| Compound | Symmetry | System | Method | Remark | Nearest-neighbour Au–Al distance, charge state +1 [Å] | Nearest-neighbour Au–Al distance, charge state 0 [Å] | Nearest-neighbour Au–Al distance, charge state -1 [Å] |
|---|---|---|---|---|---|---|---|
| Al8SbAs7 | F-43m | Au(i), atomically ordered alloy | r2SCAN meta-GGA | this charge state isn't settled | 2.51 | 2.49 | 2.50 |